Compound	Symmetry	Theory	Result
Sc6WO12	R-3	DFT (r2SCAN)	electronic permittivity 4.82; lowest optical vibration at Γ 135 cm⁻¹; highest vibration at Γ, with the longitudinal shift 840 cm⁻¹; mean frequency of the polar vibrations 196 cm⁻¹
trigonal ordered AgGa0.5Al0.5O2	P-3m1, trigonal	DFT (r2SCAN)	bulk modulus 167 GPa